First-principles data

Crystal; Symmetry; Functional; E_form [eV atom⁻¹]; measured
tetragonal AgScTa; P4/nmm; AM05; -0.10; -
triclinic Cd2Hg4S3Se3; P1; GGA-PBEsol; -0.33; -
LaAlO3; P63/mmc; r2SCAN+D3(BJ); -3.36; LaAlO3 (perovskite, R-3c): formation enthalpy = -1801.6 kJ/mol (298 K)
orthorhombic FeGeO3 (iron metagermanate); Pmma; r2SCAN+rVV10; -1.58; -